Computed values

| Formula | Symmetry | Method | Remark | Bulk modulus [GPa] |
|---|---|---|---|---|
| SnHf₃H | Pm3̄m | MACE-MPA-0 (machine-learned potential) | - | 146 |
| Mg₃BeTe₄ | Cm | PBEsol | - | 40 |
| ZrK₂ClI₃Br₂ | Cm | PBE0 | - | 6 |
| CsRbGaInO4 | P2/m | PBEsol | - | 101 |
| ordered Ge₀.₅Si₀.₅SSe | C2 | PBEsol | - | 22 |
| NiCaC | P4₂/mmc | HSE06 | - | 101 |
| ordered BaGa₀.₅Al₀.₅ | R3m | PBEsol | - | 18 |
| SnAgAu₂ | Pm | MACE-MPA-0 (machine-learned potential) | doubtful | 72 |